[DFT-r2SCAN] rhombohedral Ga₃₁ReSb₈As₂₄ (No. 160): rigidity modulus = 43 GPa, Young's modulus = 105 GPa
[HSEsol] tetragonal Ga₂BiP (gallium bismuth phosphide) (No. 122): computed smallest direct band-gap energy Eg,dir = 0.61 eV, computed band gap in the presence of spin-orbit coupling = 0.31 eV, ρ_calc = 6.39 g/cm3, energy above the convex hull of competing phases = 55 meV/atom
[DFT-r2SCAN] GdYPt (Pnma): rigidity modulus = 24 GPa, Young's modulus = 66 GPa
[DFT-r2SCAN] monoclinic Sc₅SnTe₅ (scandium tin telluride) (No. 12): elongation of the Wulff polyhedron = 1.07, particle flatness (Wulff model) = 1.12, fractional area of the dominant set of symmetry-equivalent faces on the Wulff polyhedron = 37 %, weighted surface energy γ̄ (Wulff shape) = 0.46 J/m², formation energy ΔEf for a 5 nm crystallite = -1.172 eV/atom, degree of sphericity of the equilibrium crystal habit = 0.83
[optB86b-vdW] Nb2Te (P4/nmm): V/N = 21.4 Å3/atom
[DFT-r2SCAN] TaZn7Ge8As12P4 (P1) (remark: the magnetic order is undecided): highest magnetic moment on any atom = 0.45 μB, saturation magnetisation μ_0M_s = 0.02 T, spin polarization ratio at the Fermi energy (absolute value) = 42 %, min(E_non-FM) − EFM = 1 meV per magnetic atom
[DFT-r2SCAN] tetragonal Ti₃Rh₂Cd₃ intermetallic (No. 123) (remark: the magnetic order is undecided): highest magnetic moment on any atom = 0.75 μB, saturation magnetisation μ_0M_s = 0.00 T, spin polarization ratio at the Fermi energy (absolute value) = 0.00 %, min(E_non-FM) − EFM = -2 meV per magnetic atom
[DFT-r2SCAN] Mn3Co4Al (I4/mmm): bulk modulus B0 = 202 GPa
[DFT-HSE06] Bi2In4S9 (P21/m): HSE06 bulk modulus = 20 GPa, HSE06 shear modulus G = 16 GPa, E (HSE06) = 38 GPa
[DFT-r2SCAN] tetragonal La₂Al₂Sn intermetallic (No. 127), (201) slab: molecular NH₃ adsorption energy (DFT, r2SCAN) = -0.88 eV
[DFT-r2SCAN] orthorhombic Zn₂BeO₃ (zinc beryllium oxide) (No. 36), (010) slab: E_vac − E_VBM = 6.34 eV
[DFT-r2SCAN] orthorhombic Ti₄V₂Ge₅ (titanium vanadium germanide) (No. 72): rigidity modulus = 107 GPa, Young's modulus = 261 GPa